Simulation summary

1. CH2CCHCH + O → CH2CCHC + OH reaction with all species adsorbed on Ir(111): rev-vdW-DF2 (remark: this method missed its lab check) activation barrier from the separately adsorbed reactants 1.35 eV
2. step in which surface-bound Al(N(CH3)2)2 and RhCl(CO)2 react to leave Al(N(CH3)2)2Cl and Rh(CO)2 bound to the (110) face of RhAl terminated by aluminum and rhodium: r2SCAN+rVV10//rev-vdW-DF2 (remark: the same calculation in rev-vdW-DF2 missed its lab check) activation barrier from the separately adsorbed reactants 0.07 eV
3. H-transfer step N2H4(ad) + hfac(ad) → NH2NH(ad) + hfacH(ad) on the (111) facet of Rh, Hhfac: hexafluoroacetylacetone (enol), hfac: hexafluoroacetylacetonate: optB88-vdW//rev-vdW-DF2 (remark: the same calculation in rev-vdW-DF2 missed its lab check; the saddle has no imaginary mode on a rigid slab; a lower minimum lies just before the saddle; the top lies below the separated reactants or products) activation barrier from the separately adsorbed reactants -0.13 eV
4. reaction Co(tmeda)Cl2* + SiCl3* → Co(tmeda)Cl* + SiCl4* on Si-terminated CoSi2(111), tmeda: tetramethylethylenediamine: r2SCAN+rVV10//rev-vdW-DF2 (remark: the same calculation in rev-vdW-DF2 missed its lab check; close to its periodic image, so may depend on the cell's size; further bonds break past the saddle; the top lies below the separated reactants or products) activation barrier from the separately adsorbed reactants 0.00 eV
5. conversion of acac* and O* into CH3C(O)CHC(CH2)O* and OH* over Ru(10-11), acac: acetylacetonate: RPBE//rev-vdW-DF2 activation barrier from the separately adsorbed reactants 1.19 eV
6. the reaction TiCpCl3* + H* → TiCl3* + CpH* on Si-terminated C49-TiSi2(021) (axes a < c < b): rev-vdW-DF2 (remark: this method missed its lab check; only an estimate, as no saddle converged) activation barrier from the separately adsorbed reactants 1.34 eV
7. Mo(CH3)Cl3 + H → MoCl3 + CH4 reaction with all species adsorbed on Mo(110): r2SCAN+rVV10//rev-vdW-DF2 (remark: the same calculation in rev-vdW-DF2 missed its lab check; a bond is so stretched that an adsorbate may be little more than its pieces; probably too high; only an estimate, as no saddle converged; further bonds break past the saddle) activation barrier from the separately adsorbed reactants 1.19 eV
8. the reaction NH3* + Br* → NH2* + HBr* on Al-terminated γ-TiAl(110): RPBE//rev-vdW-DF2 (remark: a lower minimum lies just before the saddle) activation barrier from the separately adsorbed reactants 1.55 eV
9. the reaction Al(CH3CH(CH2)CH3)* + H* → Al* + CH3CH(CH3)CH3* on Al-terminated RuAl(100): r2SCAN+rVV10//rev-vdW-DF2 (remark: the same calculation in rev-vdW-DF2 missed its lab check; a lower minimum lies just before the saddle) activation barrier from the separately adsorbed reactants 1.31 eV
10. the reaction Sc(CH3)Br2* + H* → ScBr2* + CH4* on Al/Sc-terminated Al3Sc(111): optB88-vdW//rev-vdW-DF2 (remark: the same calculation in rev-vdW-DF2 missed its lab check; the saddle is only one stage's, and another may be higher; DFT didn't follow the whole path) activation barrier from the separately adsorbed reactants 0.87 eV
11. reaction H2* + Cl* → HCl* + H* on Si-terminated hexagonal MoSi2(10-11): rev-vdW-DF2 (remark: this method missed its lab check; the surface itself rearranges) activation barrier from the separately adsorbed reactants 1.17 eV
12. reaction Co(tmeda)Cl2* + SiCl3* → Co(tmeda)Cl* + SiCl4* on Co/Si-terminated CoSi(100), tmeda: tetramethylethylenediamine: RPBE//rev-vdW-DF2 (remark: the saddle has no imaginary mode on a rigid slab; the barrier may be far too high, as the path may not begin at the reactant's lowest pose) activation barrier from the separately adsorbed reactants 1.85 eV
13. the reaction IrF* + H* → Ir* + HF* on Al/Ir-terminated IrAl(110): RPBE//rev-vdW-DF2 (remark: the saddle is only one stage's, and another may be higher; DFT didn't follow the whole path) activation barrier from the separately adsorbed reactants 1.46 eV
14. the reaction CH3N(CH3)CHCN(CH3)CH3* + O* → CH3N(CH2)CHCN(CH3)CH3* + OH* on Co(0001): r2SCAN+rVV10//rev-vdW-DF2 (remark: the same calculation in rev-vdW-DF2 missed its lab check) activation barrier from the separately adsorbed reactants 1.17 eV
15. reaction Ta(N(CH3)2)N* + H* → TaN* + HN(CH3)2* on N-terminated ε-TaN(10-11): optB88-vdW//rev-vdW-DF2 (remark: the same calculation in rev-vdW-DF2 missed its lab check; the saddle is only one stage's, and another may be higher; a lower path, on which other bonds change too, may exist; DFT didn't follow the whole path) activation barrier from the separately adsorbed reactants 2.50 eV
16. reaction Ti(N(CH3)2)2* + H* → Ti(N(CH3)2)* + HN(CH3)2* on Al-terminated Al3Ti(110): RPBE//rev-vdW-DF2 (remark: the saddle is only one stage's, and another may be higher; DFT didn't follow the whole path) activation barrier from the separately adsorbed reactants 1.09 eV